DFT results

## ZnSeO3 [Pnma], T = 300 K
DFT-r2SCAN results
lattice thermal conductivity along the a axis: 2.0 W/m·K
lattice thermal conductivity along the b axis: 2.2 W/m·K
c-axis lattice thermal conductivity: 1.8 W/m·K

## TaAs2 [C2/m], hole transport
HSE06 with spin–orbit coupling results
thermopower S with 1e+18 carriers/cm³ at 600 K: -26 μV/K
thermopower S with 1e+19 carriers/cm³ at 600 K: -20 μV/K
thermopower S with 1e+20 carriers/cm³ at 600 K: 46 μV/K
thermopower S with 1e+21 carriers/cm³ at 600 K: 60 μV/K

## Ra2PbO4 [I4/mmm], at 300 K
DFT-r2SCAN results
a-axis κph within one 100 nm crystallite: 2.1 W/m·K
intragrain lattice thermal conductivity along b for a grain size of 100 nm: 2.1 W/m·K
κL ∥ c (within one 100 nm grain): 1.6 W/m·K

## BiFeSe [Pbca]
DFT-r2SCAN results
single-axis rms displacement u_rms (Bi, 0 K): 0.035 angstrom
single-axis rms displacement u_rms (Fe, 0 K): 0.047 angstrom
single-axis rms displacement u_rms (Se, 0 K): 0.043 angstrom

## LaMo(PO4)2 [P-3m1]
DFT-HSE06 results
electronic dielectric constant: 3.17
optical index n: 1.78
birefringence: 0.031
reflectivity below the band gap: 0.079
electronic contribution to the polarizability: 16.2 Å³ per formula unit

## La2O2(O2) [Immm]
DFT-r2SCAN results
high-frequency edge of the phonon DOS: 869 cm^-1
average phonon frequency: 280 cm^-1
Debye temperature from the mean phonon frequency: 538 K
width of the largest phonon bandgap: 330 cm^-1
vibrational zero-point energy: 52.1 meV per atom
isochoric specific heat capacity (298 K): 0.368 J g⁻¹ K⁻¹

## Ba4Co6F19 [C2], at 300 K
r2SCAN+U results
frequency at which the normalised accumulated lattice thermal conductivity for 100 nm crystallites reaches 50%: 47 cm^-1
frequency at which the normalised accumulated lattice thermal conductivity for 100 nm crystallites reaches 90%: 102 cm^-1

## PtTe [R-3m], at 600 K
r2SCAN+rVV10 results
remark: metallic, and in good metals electrons carry most of the heat; by r2SCAN, their part is 55 W/(m K) at 300 K; the lattice part leaves out scattering by electrons, so may be too high
lattice thermal conductivity along the a axis: 5.5 W/m·K
lattice thermal conductivity along the b axis: 5.5 W/m·K
c-axis lattice thermal conductivity: 1.6 W/m·K

## CoBO3 [R-3c]
r2SCAN+U results
298 K rms displacement ⟨u_c²⟩^(1/2) of cobalt atoms: 0.048 angstrom
r.m.s. amplitude of thermal vibration of Co transverse to the c-axis at T = 298 K: 0.043 angstrom
298 K rms displacement ⟨u_c²⟩^(1/2) of boron atoms: 0.066 angstrom
r.m.s. amplitude of thermal vibration of B transverse to the c-axis at T = 298 K: 0.053 angstrom
298 K rms displacement ⟨u_c²⟩^(1/2) of oxygen atoms: 0.067 angstrom
r.m.s. amplitude of thermal vibration of O transverse to the c-axis at T = 298 K: 0.055 angstrom

## Ba3InS4Cl [I4/mcm]
r2SCAN+rVV10 results
298 K rms displacement ⟨u_c²⟩^(1/2) of chlorine atoms: 0.234 angstrom
r.m.s. amplitude of thermal vibration of Cl transverse to the c-axis at T = 298 K: 0.104 angstrom

## NiPt(BO3)2 [R-3], T = 300 K
r2SCAN+U results
a-axis κph within one 100 nm crystallite: 17 W/m·K
intragrain lattice thermal conductivity along b for a grain size of 100 nm: 17 W/m·K
κL ∥ c (within one 100 nm grain): 9.7 W/m·K

## MgMoTeO6 [P21212]
r2SCAN+rVV10 results
isochoric specific heat capacity (298 K): 0.487 J g⁻¹ K⁻¹